Computed values

ordered AlP0.25As0.75 (Pmm2), neutral antisite Al on the P sublattice, under -2.4% of biaxial strain in the (001) plane, 32-atom cell by GGA-PBE (remark: doubtful) -> total magnetization of the cell 0.177 μB, maximum atom-resolved spin moment 0.060 μB
In4As3P (P-43m), Ge substituting for P, 1 in 4 by GGA-PBE (remark: doubtful) -> total magnetization of the cell 0.449 μB, maximum atom-resolved spin moment 0.042 μB
Lu2CdS4 (I41/amd), Ti on the Lu site, 1 in 8 by GGA-PBEsol (remark: doubtful) -> total magnetization of the cell 0.886 μB, maximum atom-resolved spin moment 0.622 μB
ordered W0.5Mo0.5Se2 (P-6m2), neutral W monovacancy, 24-atom cell by GGA-PBE (remark: doubtful: the moment doesn't fit the electron count, so bands are partly filled on this k-mesh) -> total magnetization of the cell 0.750 μB, maximum atom-resolved spin moment 0.136 μB
clinopyroxene NaTiSi2O6, neutral O monovacancy (site 2 of 3), 40-atom cell by GGA-PBE -> total magnetization of the cell 4 μB, maximum atom-resolved spin moment 0.914 μB
ordered ZrNCl0.5Br0.5, Bi on the Zr site (site 1 of 2) in a sheet, 1 in 8 by GGA-PBE (remark: doubtful: the moment doesn't fit the electron count, so bands are partly filled on this k-mesh) -> total magnetization of the cell 0.554 μB, maximum atom-resolved spin moment 0.046 μB
MgZnSiO4 (I212121), Ga on the Zn site, 1 in 4 by GGA-PBE (remark: doubtful) -> total magnetization of the cell 0.249 μB, maximum atom-resolved spin moment 0.161 μB
K2S (Fm-3m), neutral K monovacancy, 24-atom cell by TPSS -> total magnetization of the cell 0.993 μB, maximum atom-resolved spin moment 0.105 μB